First-principles data

Crystal & Space group & Case & Method & WF [eV] & experimental value \\
\hline
YNi2Si2 & I4/mmm & (100) surface, 7.9 Å film & GGA-PBE & 4.19 & - \\
β-tin nitride & - & (0001) face, 8.6 Å thick & DFT-LDA & 6.03 & - \\
Ti & Fm-3m & (001) surface, 16.2 Å film & GGA-PBEsol & 4.17 & Ti (P63/mmc): work function = 4.33 eV (clean surface in vacuum) \\
nickel monosilicide (NiSi) & - & (001) thin film, thickness: approx. 11 Å & GGA-PBEsol & 4.47 & - \\